a-InGaZnO₄ at a low density of 5.53 g/cm³, H atom (neighbours Ga at 1.55 Å (which has 3 O); nearest O at 2.60 and 2.66 Å) at an O vacancy holding one H (charge -1; as H on metal; the missing O was bonded to 1 Ga and 2 Zn; nearest metals Ga at 1.6 Å, Zn at 2.4 Å, Zn at 2.8 Å, Zn at 3.3 Å and Ga at 3.3 Å) | LAK on r2SCAN geometries (remark: such values missed their lab check, which had only other elements; a learned potential made the glass; metals trap two of the electrons, and in HSE06 such forms are almost never as stable as charge +1) | C_Q(²H) 0.081 MHz | asymmetry parameter of the nuclear quadrupole interaction 0.09